Simulation summary

1. TiMn (Pm-3m): r2SCAN meta-GGA mean atoms-in-molecules (AIM) charge on Ti 1.09 e, mean atoms-in-molecules (AIM) charge on Mn -1.09 e
2. orthorhombic In₄PtRhSr₂ (Amm2): r2SCAN meta-GGA mean atoms-in-molecules (AIM) charge on Sr 1.36 e, mean atoms-in-molecules (AIM) charge on Rh -1.19 e, mean atoms-in-molecules (AIM) charge on Pt -1.50 e, mean atoms-in-molecules (AIM) charge on In -0.01 e
3. cubic SnRa₂ (Fm3̄m): r2SCAN meta-GGA mean atoms-in-molecules (AIM) charge on Ra 1.14 e, mean atoms-in-molecules (AIM) charge on Sn -2.29 e
4. Ta4CSe5 (C2/m): r2SCAN meta-GGA mean atoms-in-molecules (AIM) charge on Ta 1.65 e, mean atoms-in-molecules (AIM) charge on C -2.12 e, mean atoms-in-molecules (AIM) charge on Se -0.90 e
5. La2ScPd3Sn4 (P-4m2): r2SCAN meta-GGA mean atoms-in-molecules (AIM) charge on La 1.57 e, mean atoms-in-molecules (AIM) charge on Sc 1.51 e, mean atoms-in-molecules (AIM) charge on Pd -1.04 e, mean atoms-in-molecules (AIM) charge on Sn -0.38 e
6. tetragonal Ag₃ZrHf (P4/nmm): r2SCAN meta-GGA mean atoms-in-molecules (AIM) charge on Hf 0.83 e, mean atoms-in-molecules (AIM) charge on Zr 1.47 e, mean atoms-in-molecules (AIM) charge on Ag -0.75 e
7. tetragonal Pd₄VMg (P4/mmm): r2SCAN meta-GGA mean atoms-in-molecules (AIM) charge on Mg 1.57 e, mean atoms-in-molecules (AIM) charge on V 1.10 e, mean atoms-in-molecules (AIM) charge on Pd -0.67 e
8. Cs3La2DyTe6 (C2/m): r2SCAN+rVV10 mean atoms-in-molecules (AIM) charge on Cs 0.76 e, mean atoms-in-molecules (AIM) charge on La 1.76 e, mean atoms-in-molecules (AIM) charge on Dy 1.81 e, mean atoms-in-molecules (AIM) charge on Te -1.27 e
9. tetragonal Ir₄CoV₄ (I4/mmm): r2SCAN meta-GGA mean atoms-in-molecules (AIM) charge on V 0.98 e, mean atoms-in-molecules (AIM) charge on Co 0.02 e, mean atoms-in-molecules (AIM) charge on Ir -0.98 e
10. cotunnite-type thorium disulfide: r2SCAN meta-GGA mean atoms-in-molecules (AIM) charge on Th 2.39 e, mean atoms-in-molecules (AIM) charge on S -1.20 e
11. Na3Pa3UN8 (R-3m): r2SCAN meta-GGA mean atoms-in-molecules (AIM) charge on Na 0.85 e, mean atoms-in-molecules (AIM) charge on Pa 2.54 e, mean atoms-in-molecules (AIM) charge on U 2.45 e, mean atoms-in-molecules (AIM) charge on N -1.58 e
12. monoclinic GaFeLi₂O₄ (P2/m): r2SCAN+U mean atoms-in-molecules (AIM) charge on Li 0.90 e, mean atoms-in-molecules (AIM) charge on Fe 1.88 e, mean atoms-in-molecules (AIM) charge on Ga 1.96 e, mean atoms-in-molecules (AIM) charge on O -1.41 e
13. orthorhombic AgPd₂Sr₂ (Immm): r2SCAN meta-GGA mean atoms-in-molecules (AIM) charge on Sr 1.32 e, mean atoms-in-molecules (AIM) charge on Pd -1.03 e, mean atoms-in-molecules (AIM) charge on Ag -0.59 e
14. AgIn2Po3At (Cm): r2SCAN+rVV10 mean atoms-in-molecules (AIM) charge on Ag 0.08 e, mean atoms-in-molecules (AIM) charge on In 0.67 e, mean atoms-in-molecules (AIM) charge on Po -0.36 e, mean atoms-in-molecules (AIM) charge on At -0.35 e
15. orthorhombic InZnON (Pmc2₁): r2SCAN meta-GGA mean atoms-in-molecules (AIM) charge on Zn 1.16 e, mean atoms-in-molecules (AIM) charge on In 1.65 e, mean atoms-in-molecules (AIM) charge on O -1.29 e, mean atoms-in-molecules (AIM) charge on N -1.53 e
16. CaY5Sb6 (C2/m): r2SCAN+rVV10 mean atoms-in-molecules (AIM) charge on Ca 1.40 e, mean atoms-in-molecules (AIM) charge on Y 1.74 e, mean atoms-in-molecules (AIM) charge on Sb -1.68 e
17. orthorhombic Mg₆LaCa₅ (Immm): r2SCAN meta-GGA mean atoms-in-molecules (AIM) charge on Ca 1.21 e, mean atoms-in-molecules (AIM) charge on La 0.55 e, mean atoms-in-molecules (AIM) charge on Mg -1.10 e
18. tetragonal GaCa₃ (P4₂/n): r2SCAN meta-GGA mean atoms-in-molecules (AIM) charge on Ca 1.05 e, mean atoms-in-molecules (AIM) charge on Ga -3.15 e
19. monoclinic ReNiSrO₆ (C2): r2SCAN+U mean atoms-in-molecules (AIM) charge on Sr 1.72 e, mean atoms-in-molecules (AIM) charge on Ni 1.49 e, mean atoms-in-molecules (AIM) charge on Re 3.10 e, mean atoms-in-molecules (AIM) charge on O -1.05 e
20. hexagonal NpFrSe₂ (P6₃/mmc): r2SCAN+rVV10 mean atoms-in-molecules (AIM) charge on Fr 0.77 e, mean atoms-in-molecules (AIM) charge on Np 1.80 e, mean atoms-in-molecules (AIM) charge on Se -1.29 e
21. Co5Ni3Al18 (Cm): r2SCAN meta-GGA mean atoms-in-molecules (AIM) charge on Co -3.91 e, mean atoms-in-molecules (AIM) charge on Ni -2.80 e, mean atoms-in-molecules (AIM) charge on Al 1.55 e
22. Er2FeGa8 (P4/mmm): r2SCAN meta-GGA mean atoms-in-molecules (AIM) charge on Er 1.39 e, mean atoms-in-molecules (AIM) charge on Fe -0.24 e, mean atoms-in-molecules (AIM) charge on Ga -0.32 e
23. orthorhombic Sn₃IrLa₄ (Pmm2): r2SCAN meta-GGA mean atoms-in-molecules (AIM) charge on La 1.32 e, mean atoms-in-molecules (AIM) charge on Ir -1.80 e, mean atoms-in-molecules (AIM) charge on Sn -1.16 e
24. trigonal Mg₂TeS (P3m1): r2SCAN+rVV10 mean atoms-in-molecules (AIM) charge on Mg 1.65 e, mean atoms-in-molecules (AIM) charge on Te -1.60 e, mean atoms-in-molecules (AIM) charge on S -1.69 e